DFT results

compound; symmetry; functional; result
triclinic MnHBr4; P-1, #2; r2SCAN+U+rVV10 shifted to the HSE06 gap; "refractive index n for 589 nm light polarised at 31° to the c axis 1.76; refractive index at 589 nm in a direction 32° from the a axis 2.30; refractive index for 589 nm light polarised at an angle of 32° to the b-axis 2.68"
tetragonal Cs2HfBrCl5; I4mm, #107; r2SCAN+rVV10 shifted to the HSE06 gap; "RI at 589 nm (polarization ⊥ c) 1.81; n (E ∥ c, λ = 589 nm) 1.83"
Na3AmI6; C2; r2SCAN+rVV10 shifted to the HSE06 gap; "refractive index n for 589 nm light polarised at 53° to the c axis 1.62; refractive index for 589 nm light polarised at an angle of 18° to the b-axis 2.00; refractive index at 589 nm in a direction 29° from the a axis 2.04"
Rb3TcN3; P21/c; r2SCAN shifted to the HSE06 gap; "refractive index n for 589 nm light polarised at 30° to the c axis 2.08; refractive index along the b axis at 589 nm 2.33; refractive index at 589 nm in a direction 35° from the a axis 2.62"
kieserite-type CoSeO4·H2O; -; r2SCAN+U shifted to the HSE06 gap; "refractive index n for 589 nm light polarised at 50° to the c axis 1.74; refractive index along the b axis at 589 nm 1.78; refractive index at 589 nm in a direction 23° from the a axis 1.82"
Ho2CrS4; Pca21; r2SCAN shifted to the HSE06 gap; "n (E ∥ a, λ = 589 nm) 3.64; refractive index along the b axis at 589 nm 2.09; n (E ∥ c, λ = 589 nm) 2.72"
K4NaCuAs2; P63/mmc; r2SCAN+rVV10 shifted to the HSE06 gap; "RI at 589 nm (polarization ⊥ c) 2.70; n (E ∥ c, λ = 589 nm) 4.68"
rhombohedral NH4PbCl3; R3, #146; r2SCAN shifted to the HSE06 gap + SOC; "RI at 589 nm (polarization ⊥ c) 1.96; n (E ∥ c, λ = 589 nm) 2.05"
triclinic C10H10BiBr5N2; P-1, #2; r2SCAN+rVV10 shifted to the HSE06 gap; "refractive index n for 589 nm light polarised at 34° to the c axis 1.91; refractive index at 589 nm in a direction 46° from the a axis 2.14; refractive index at 589 nm in a direction 50° from the a axis 2.20"
NbVMoO6; C2/c; r2SCAN+U shifted to the HSE06 gap; "refractive index along the b axis at 589 nm 2.70; refractive index at 589 nm in a direction 32° from the a axis 2.85; refractive index n for 589 nm light polarised at 33° to the c axis 3.39"
orthorhombic Tl4Bi2S5; Pnma, #62; r2SCAN shifted to the HSE06 gap + SOC; "n (E ∥ a, λ = 589 nm) 4.47; refractive index along the b axis at 589 nm 4.50; n (E ∥ c, λ = 589 nm) 4.24"
InGeF7; P21; r2SCAN shifted to the HSE06 gap; "refractive index at 589 nm in a direction 5° from the a axis 1.49; refractive index along the b axis at 589 nm 1.50; refractive index at 589 nm for light polarized nearly perpendicular to the ab plane 1.50"
Cs2BaI2Cl2; I4/mmm; r2SCAN shifted to the HSE06 gap + SOC; "RI at 589 nm (polarization ⊥ c) 1.71; n (E ∥ c, λ = 589 nm) 1.76"
monoclinic Tl2Pu2TiS6; C2/m, #12; r2SCAN+rVV10 shifted to the HSE06 gap; "index of refraction at 589 nm approximately perpendicular to the bc-plane 2.82; refractive index n for 589 nm light polarised at 7° to the c axis 2.97; refractive index along the b axis at 589 nm 3.52"
triclinic Bi2ZnCrO6; P1, #1; r2SCAN+U shifted to the HSE06 gap; "refractive index for 589 nm light polarised at an angle of 23° to the b-axis 2.53; refractive index n for 589 nm light polarised at 57° to the c axis 2.57; refractive index at 589 nm in a direction 31° from the a axis 2.80"
trigonal FeIrCl6; P-31c, #163; r2SCAN+U+rVV10 shifted to the HSE06 gap; "RI at 589 nm (polarization ⊥ c) 3.27; n (E ∥ c, λ = 589 nm) 2.59"
triclinic CuS2Cl6; P-1, #2; r2SCAN+rVV10 shifted to the HSE06 gap; "refractive index at 589 nm in a direction 19° from the a axis 2.07; refractive index for 589 nm light polarised at an angle of 19° to the b-axis 2.79; refractive index at 589 nm for light polarized nearly perpendicular to the ab plane 3.20"
tetragonal Sr11Ge4N6; P4/nbm, #125; r2SCAN shifted to the HSE06 gap; "RI at 589 nm (polarization ⊥ c) 2.53; n (E ∥ c, λ = 589 nm) 2.71"
tetragonal Ca4GeSe5; I4, #79; r2SCAN+rVV10 shifted to the HSE06 gap; "RI at 589 nm (polarization ⊥ c) 2.74; n (E ∥ c, λ = 589 nm) 2.82"
NaNdGa4Se8; Fddd; r2SCAN+rVV10 shifted to the HSE06 gap; "n (E ∥ a, λ = 589 nm) 2.88; refractive index along the b axis at 589 nm 2.64; n (E ∥ c, λ = 589 nm) 2.68"
SrPrIO6; P-31c; r2SCAN shifted to the HSE06 gap; "RI at 589 nm (polarization ⊥ c) 1.86; n (E ∥ c, λ = 589 nm) 1.77"
BaSrZr2O6; Cmmm; r2SCAN shifted to the HSE06 gap; "n (E ∥ a, λ = 589 nm) 2.05; refractive index along the b axis at 589 nm 2.04; n (E ∥ c, λ = 589 nm) 2.05"
Y2CuGe2O8; Cm; r2SCAN shifted to the HSE06 gap; "refractive index at 589 nm in a direction 46° from the a axis 1.83; refractive index n for 589 nm light polarised at 15° to the c axis 1.90; refractive index along the b axis at 589 nm 1.91"
C6H4CdNO5P; P21/c; r2SCAN+rVV10 shifted to the HSE06 gap; "refractive index n for 589 nm light polarised normal to (001) 1.67; refractive index along the b axis at 589 nm 1.81; n (E ∥ a, λ = 589 nm) 1.89"
tetragonal Na3Ag2Br5; I4/mmm, #139; r2SCAN+rVV10 shifted to the HSE06 gap; "RI at 589 nm (polarization ⊥ c) 1.96; n (E ∥ c, λ = 589 nm) 1.95"
SrCa2BiN; P4/mmm; r2SCAN+rVV10 shifted to the HSE06 gap; "RI at 589 nm (polarization ⊥ c) 3.41; n (E ∥ c, λ = 589 nm) 3.43"
ZnTiO3; P-1; r2SCAN shifted to the HSE06 gap; "refractive index n for 589 nm light polarised at 34° to the c axis 1.86; refractive index at 589 nm in a direction 39° from the a axis 1.91; refractive index for 589 nm light polarised at an angle of 52° to the b-axis 2.03"
alpha-Zn3(PO4)2; -; r2SCAN shifted to the HSE06 gap; "refractive index n for 589 nm light polarised at 28° to the c axis 1.62; refractive index at 589 nm in a direction 43° from the a axis 1.63; refractive index along the b axis at 589 nm 1.64"
rhombohedral La2AgIrO6; R-3, #148; r2SCAN shifted to the HSE06 gap; "RI at 589 nm (polarization ⊥ c) 2.22; n (E ∥ c, λ = 589 nm) 2.08"
monoclinic Li2PbHgF8; C2/m, #12; r2SCAN shifted to the HSE06 gap; "refractive index along the b axis at 589 nm 1.55; n (E ∥ c, λ = 589 nm) 1.62; n (E ∥ a, λ = 589 nm) 1.66"
ScTa(PO4)2(SO4); Cc; r2SCAN shifted to the HSE06 gap; "refractive index n for 589 nm light polarised at 15° to the c axis 1.70; refractive index along the b axis at 589 nm 1.70; refractive index at 589 nm in a direction 20° from the a axis 1.71"
monoclinic Sr5Ca3Si4; Pm, #6; r2SCAN shifted to the HSE06 gap; "refractive index along the b axis at 589 nm 3.88; refractive index n for 589 nm light polarised at 37° to the c axis 4.53; refractive index at 589 nm in a direction 37° from the a axis 4.81"